Simulation summary

Formula; Symmetry; System; Functional; Remark; γ_surf [J m-2]
MnAuAg; I4mm; (110) surface plane, thickness t = 11.8 Å; MS-PBEl; doubtful: it includes the strain energy of another functional's geometry; 1.00
BaRh2In; R-3m; (10-10) surface plane, thickness t = 4.0 Å; HSE; doubtful: it includes the strain energy of another functional's geometry; 0.99
ZrCo4P2; P4_2/mnm; (001) surface plane, thickness t = 7.0 Å; PET-OMat-S (machine-learned potential); -; 2.24
Ti3MoPt; Cmcm; (001) surface plane, thickness t = 6.6 Å; LDA; doubtful: it includes the strain energy of another functional's geometry; 2.63
HfTa2NbC4; R3m; (11-20) surface plane, thickness t = 6.3 Å; LDA; doubtful: it includes the strain energy of another functional's geometry; 3.90
CuGeNO; Pmc2_1; (010) surface plane, thickness t = 6.7 Å; GGA-PBEsol; -; 1.25
Ti5Ru6As; Immm; (001) surface plane, thickness t = 19.3 Å; MACE-MPA-0 (machine-learned potential); -; 2.37
NbCo; Pnma; (010) surface plane, thickness t = 7.9 Å; HSE; doubtful: it includes the strain energy of another functional's geometry; 2.82
Sc4PtIn3; P4/mmm; (110) surface plane, thickness t = 4.6 Å; AM05; doubtful: it includes the strain energy of another functional's geometry; 1.18
W5As4; I4/m; (110) surface plane, thickness t = 6.8 Å; rev-vdW-DF2; doubtful: it includes the strain energy of another functional's geometry; 1.31
V2Pd2C; R-3m; (10-11) surface plane, thickness t = 4.9 Å; HSE; doubtful: it includes the strain energy of another functional's geometry; 1.97
Fe2CoAl; F-43m; (110) surface, 4.0 Å film; GGA-PBEsol; -; 2.50
HfTiGe; I4/mmm; (001) surface, 14.7 Å film; MACE-MPA-0 (machine-learned potential); -; 1.72
BaGdO2; R-3m; (11-20) surface plane, thickness t = 3.5 Å; MS1; doubtful: it includes the strain energy of another functional's geometry; 0.43
Fr2RbNbTe4; I-42m; (100) surface plane, thickness t = 9.2 Å; HSE; doubtful: the cells may differ in a second way, such as a distortion that only some of them made, so their differences needn't come from the stated change; 0.11
Hf2Nb2CN3; P2/m; (110) surface plane, thickness t = 13.3 Å; HSE; doubtful: it includes the strain energy of another functional's geometry; 2.11